Computed values

Formula & Symmetry & Method & Energy offset between the first and second valence bands [eV] \\
\hline
CaBeF4 & I41/a & r²SCAN & 0.00 \\
Ag3MoO3F3 & R3 & r²SCAN & 0.17 \\
AlBa$_2$NaP$_3$ & C2/m & r2SCAN+rVV10 & 0.29 \\
SnMg$_3$Tl$_4$F$_{12}$ & Im-3m & r²SCAN & 1.30 \\
TiTl$_2$Br$_5$Cl & I4mm & r2SCAN+rVV10 & 0.00 \\
C7H11LaN10O6 & I212121 & r2SCAN+rVV10 & 0.04 \\
SrHCl & P4/nmm & r²SCAN & 0.23 \\
SnRaF4 & P4/nmm & r2SCAN+rVV10 & 0.00 \\
AlGaCu$_2$Se$_4$ & I-42m & r²SCAN & 0.00 \\
C$_{15}$H$_9$BF$_2$O$_3$ & P-1 & r2SCAN+rVV10 & 0.21 \\
AuNa$_5$Cl$_4$ & I4/mmm & r2SCAN+rVV10 & 1.62 \\
La2Te3 & Pnma & r2SCAN+rVV10 & 0.20 \\
Zr$_2$MgK$_2$Se$_6$ & C2/m & r2SCAN+rVV10 & 0.00 \\
SmNa$_2$KI$_6$ & R3 & r2SCAN+rVV10 & 0.00 \\
MgCdSe2 & Pmc21 & r2SCAN+rVV10 & 0.00 \\
BaBS$_3$ & P1 & r2SCAN+rVV10 & 0.83 \\